Simulation summary

Within scalar-relativistic ωB97M-V, a single gas-phase pair of neutral Rh and Lu atoms (CM-frame energies, classical scattering off the repulsive wall of the lowest electronic state found) (remark: not checked against measurements) is found to have a momentum transfer cross-section σ$_{mt}$ at a collision energy of 100 eV of 4.65 Å², a momentum transfer cross-section σ$_{mt}$ at a collision energy of 300 eV of 3.15 Å², a momentum transfer cross-section σ$_{mt}$ at a collision energy of 1000 eV of 1.89 Å² and a momentum transfer cross-section σ$_{mt}$ at a collision energy of 3000 eV of 1.07 Å².
a single gas-phase pair of neutral Ba and Tl atoms (CM-frame energies, classical scattering off the repulsive wall of the lowest electronic state found) was studied in scalar-relativistic r2SCAN (remark: not checked against measurements), where its momentum transfer cross-section σ$_{mt}$ at a collision energy of 100 eV equals 6.31 Å², its momentum transfer cross-section σ$_{mt}$ at a collision energy of 300 eV equals 4.05 Å², its momentum transfer cross-section σ$_{mt}$ at a collision energy of 1000 eV equals 2.36 Å² and its momentum transfer cross-section σ$_{mt}$ at a collision energy of 3000 eV equals 1.32 Å².
Within scalar-relativistic CCSD(T), a single gas-phase pair of neutral Cd and In atoms (CM-frame energies, classical scattering off the repulsive wall of the lowest electronic state found) (remark: not checked against measurements) is found to have a momentum transfer cross-section σ$_{mt}$ at a collision energy of 100 eV of 5.45 Å².
Within scalar-relativistic CCSD(T), a single gas-phase pair of neutral P and Ru atoms (CM-frame energies, classical scattering off the repulsive wall of the lowest electronic state found) (remark: not checked against measurements) is found to have a momentum transfer cross-section σ$_{mt}$ at a collision energy of 100 eV of 3.64 Å², a momentum transfer cross-section σ$_{mt}$ at a collision energy of 300 eV of 2.29 Å², a momentum transfer cross-section σ$_{mt}$ at a collision energy of 1000 eV of 1.16 Å² and a momentum transfer cross-section σ$_{mt}$ at a collision energy of 3000 eV of 0.561 Å².
a single gas-phase pair of neutral Ti and Tl atoms (CM-frame energies, classical scattering off the repulsive wall of the lowest electronic state found) was studied in scalar-relativistic CCSD(T) (remark: not checked against measurements), where its momentum transfer cross-section σ$_{mt}$ at a collision energy of 100 eV equals 4.84 Å².
a single gas-phase pair of neutral Ne and V atoms (CM-frame energies, classical scattering off the repulsive wall of the lowest electronic state found) was studied in scalar-relativistic ωB97M-V (remark: not checked against measurements), where its momentum transfer cross-section σ$_{mt}$ at a collision energy of 100 eV equals 2.56 Å², its momentum transfer cross-section σ$_{mt}$ at a collision energy of 300 eV equals 1.36 Å², its momentum transfer cross-section σ$_{mt}$ at a collision energy of 1000 eV equals 0.655 Å² and its momentum transfer cross-section σ$_{mt}$ at a collision energy of 3000 eV equals 0.284 Å².
Within scalar-relativistic CCSD(T), a single gas-phase pair of neutral O and Zn atoms (CM-frame energies, classical scattering off the repulsive wall of the lowest electronic state found) (remark: not checked against measurements) is found to have a momentum transfer cross-section σ$_{mt}$ at a collision energy of 100 eV of 2.24 Å², a momentum transfer cross-section σ$_{mt}$ at a collision energy of 300 eV of 1.27 Å², a momentum transfer cross-section σ$_{mt}$ at a collision energy of 1000 eV of 0.618 Å² and a momentum transfer cross-section σ$_{mt}$ at a collision energy of 3000 eV of 0.279 Å².
Within scalar-relativistic PBE0, a single gas-phase pair of neutral Au and Tl atoms (CM-frame energies, classical scattering off the repulsive wall of the lowest electronic state found) (remark: not checked against measurements) is found to have a momentum transfer cross-section σ$_{mt}$ at a collision energy of 100 eV of 6.20 Å², a momentum transfer cross-section σ$_{mt}$ at a collision energy of 300 eV of 4.11 Å², a momentum transfer cross-section σ$_{mt}$ at a collision energy of 1000 eV of 2.42 Å² and a momentum transfer cross-section σ$_{mt}$ at a collision energy of 3000 eV of 1.39 Å².
Within scalar-relativistic ωB97M-V, a single gas-phase pair of neutral Si and Ca atoms (CM-frame energies, classical scattering off the repulsive wall of the lowest electronic state found) (remark: not checked against measurements) is found to have a momentum transfer cross-section σ$_{mt}$ at a collision energy of 100 eV of 3.35 Å², a momentum transfer cross-section σ$_{mt}$ at a collision energy of 300 eV of 1.85 Å², a momentum transfer cross-section σ$_{mt}$ at a collision energy of 1000 eV of 0.792 Å² and a momentum transfer cross-section σ$_{mt}$ at a collision energy of 3000 eV of 0.344 Å².
a single gas-phase pair of neutral Se and Nb atoms (CM-frame energies, classical scattering off the repulsive wall of the lowest electronic state found) was studied in scalar-relativistic LDA (remark: not checked against measurements), where its momentum transfer cross-section σ$_{mt}$ at a collision energy of 100 eV equals 4.55 Å², its momentum transfer cross-section σ$_{mt}$ at a collision energy of 300 eV equals 2.84 Å², its momentum transfer cross-section σ$_{mt}$ at a collision energy of 1000 eV equals 1.51 Å² and its momentum transfer cross-section σ$_{mt}$ at a collision energy of 3000 eV equals 0.807 Å².
Within scalar-relativistic r2SCAN, a single gas-phase pair of neutral Ar and W atoms (CM-frame energies, classical scattering off the repulsive wall of the lowest electronic state found) (remark: not checked against measurements) is found to have a momentum transfer cross-section σ$_{mt}$ at a collision energy of 100 eV of 4.29 Å², a momentum transfer cross-section σ$_{mt}$ at a collision energy of 300 eV of 2.62 Å², a momentum transfer cross-section σ$_{mt}$ at a collision energy of 1000 eV of 1.41 Å² and a momentum transfer cross-section σ$_{mt}$ at a collision energy of 3000 eV of 0.725 Å².
an isolated pair of neutral S and Hf atoms (lowest electronic state found, classical scattering by the repulsive part of the potential, by centre-of-mass energy) was studied in scalar-relativistic LDA (remark: not checked against measurements), where its momentum transfer cross-section σ$_{mt}$ at a collision energy of 100 eV equals 3.97 Å², its momentum transfer cross-section σ$_{mt}$ at a collision energy of 300 eV equals 2.47 Å², its momentum transfer cross-section σ$_{mt}$ at a collision energy of 1000 eV equals 1.30 Å² and its momentum transfer cross-section σ$_{mt}$ at a collision energy of 3000 eV equals 0.671 Å².
Within scalar-relativistic PBE0, a single gas-phase pair of neutral Hg and Pb atoms (CM-frame energies, classical scattering off the repulsive wall of the lowest electronic state found) (remark: not checked against measurements) is found to have a momentum transfer cross-section σ$_{mt}$ at a collision energy of 100 eV of 6.31 Å², a momentum transfer cross-section σ$_{mt}$ at a collision energy of 300 eV of 4.22 Å², a momentum transfer cross-section σ$_{mt}$ at a collision energy of 1000 eV of 2.48 Å² and a momentum transfer cross-section σ$_{mt}$ at a collision energy of 3000 eV of 1.43 Å².
an isolated pair of neutral Ni and Pb atoms (lowest electronic state found, classical scattering by the repulsive part of the potential, by centre-of-mass energy) was studied in scalar-relativistic MP2 (remark: not checked against measurements; less sure, as one determinant describes the pair poorly; far from CCSD(T), as second order isn't enough), where its momentum transfer cross-section σ$_{mt}$ at a collision energy of 100 eV equals 4.71 Å² and its momentum transfer cross-section σ$_{mt}$ at a collision energy of 300 eV equals 3.04 Å².
an isolated pair of neutral Be and Re atoms (lowest electronic state found, classical scattering by the repulsive part of the potential, by centre-of-mass energy) was studied in scalar-relativistic ωB97M-V (remark: not checked against measurements), where its momentum transfer cross-section σ$_{mt}$ at a collision energy of 100 eV equals 2.36 Å², its momentum transfer cross-section σ$_{mt}$ at a collision energy of 300 eV equals 1.33 Å², its momentum transfer cross-section σ$_{mt}$ at a collision energy of 1000 eV equals 0.626 Å² and its momentum transfer cross-section σ$_{mt}$ at a collision energy of 3000 eV equals 0.277 Å².
a single gas-phase pair of neutral I and Os atoms (CM-frame energies, classical scattering off the repulsive wall of the lowest electronic state found) was studied in scalar-relativistic r2SCAN (remark: not checked against measurements), where its momentum transfer cross-section σ$_{mt}$ at a collision energy of 100 eV equals 5.77 Å², its momentum transfer cross-section σ$_{mt}$ at a collision energy of 300 eV equals 3.80 Å², its momentum transfer cross-section σ$_{mt}$ at a collision energy of 1000 eV equals 2.19 Å² and its momentum transfer cross-section σ$_{mt}$ at a collision energy of 3000 eV equals 1.23 Å².